DFT results

Compound, Symmetry, Functional, C33 [GPa], C44 [GPa], νH, Polycrystalline longitudinal sound velocity [km s⁻¹], Transverse sound velocity vt of the polycrystalline aggregate [km s⁻¹], Debye temperature ΘD from the average sound velocity [K]
KLi2BiS4, I-42m, HSE, 24.28, 14.48, 0.276, 3.590, 1.996, 226.4